Simulation summary

Ti2BiAs (R-3m, #166) was studied in PBEsol, where its theoretical band gap equals 0.00 eV.
Within LDA+U, EuMg5 (P6/mmm, #191) is found to have a net magnetic moment of 1.21 μB per atom.
Within PET-OMat-S (machine-learned potential), Ba2PdS (P4/mmm, #123) is found to have an energy relative to the R-3m order of -4.528 meV/atom.
ordered Hf0.25Zr0.75P (P-6m2, #187) was studied in optB88-vdW (remark: doubtful: it includes the strain energy of another functional's geometry), where its energy relative to the P3m1 order equals -0.005 meV/atom.
Within HSE06, Cu2HfSe3 (C2/m) is found to have a volume of 21.1 Å³ per atom.
Mo4Rh8Co3Ni (Cm, #8) ((010) in-plane biaxial strain of +2%, no out-of-plane cell relaxation) was studied in PBEsol, where its theoretical band gap equals 0.00 eV.
BaCaGeS4 (P2_1/m, #11) (uniaxially strained by -3% along [100]) was studied in PBEsol, where its mean electron effective mass equals 0.74 electron masses.
Bi2Sb2Se3Te3 (Imm2, #44) was studied in PET-OMat-S (machine-learned potential) (remark: without LO-TO splitting), where its highest zone-center phonon frequency equals 149 cm⁻¹.
Within LDA, Li3Mg (I4/mmm, #139) is found to have a density of states within about 0.2 eV of the Fermi level of 0.452 states/eV per atom and a mean Fermi velocity of 8.340 10⁵ m/s.
Within HSE06, CdHg3MgTe5 (R3m) is found to have a volume of 35.0 Å³ per atom.
Within TASK, Zn2SnSiO6 (R3, #146) (constrained to the Zn2SnGeO6 lattice) is found to have a theoretical smallest direct gap of 3.172 eV.
Within PBEsol+DMFT, CoPt2Al5 (I4/mmm, #139) is found to have a largest lasting moment of a d shell in the paramagnet of 0.117 μB, a largest instantaneous moment of a d shell of 1.367 μB and a mass enhancement of the quasiparticles of 1.121.